trigonal HfSSe in P3m1, under biaxial strain of -0.5% in the (0001) plane; PET-OMAD-S+D3(BJ) (machine-learned potential); strain-induced change in total energy 0.485 meV/atom; mean in-plane stress (negative in compression) -0.734 GPa
rhombohedral Al2PAs in R3m, under biaxial strain of +0.5% in the (0001) plane; LDA; strain-induced change in total energy 0.618 meV/atom; mean in-plane stress (negative in compression) 0.909 GPa
InGaAsSb in Pmm2, -0.75% uniaxial strain along [010]; PBEsol; strain-induced change in total energy 0.422 meV/atom; uniaxial stress (tension positive) -0.594 GPa
trigonal Mg3Zn5S7Se in P3m1, under biaxial strain of +2% in the (11-20) plane; PET-OMat-S (machine-learned potential); strain-induced change in total energy 5.748 meV/atom; mean in-plane stress (negative in compression) 2.129 GPa
orthorhombic SiGe in Imm2, uniaxially strained by +1.6% along [100]; PBEsol; strain-induced change in total energy 2.312 meV/atom; uniaxial stress (tension positive) 2.228 GPa
CuSn4 in Ccce, +3% biaxial strain in the (010) plane, other dimensions held; PET-MAD-S 1.6 (machine-learned potential) (remark: doubtful); strain-induced change in total energy 18.08 meV/atom; mean in-plane stress (negative in compression) 3.604 GPa
cubic K2SnBr6 in Fm-3m, -1.5% biaxial strain in the (110) plane, other dimensions held; PET-MAD-S 1.6 (machine-learned potential); strain-induced change in total energy 1.805 meV/atom; mean in-plane stress (negative in compression) -0.617 GPa
rhombohedral In6AlAs4Sb3 in R3m, (0001) in-plane biaxial strain of +2%, no out-of-plane cell relaxation; PET-OMat-S (machine-learned potential); strain-induced change in total energy 7.918 meV/atom; mean in-plane stress (negative in compression) 1.941 GPa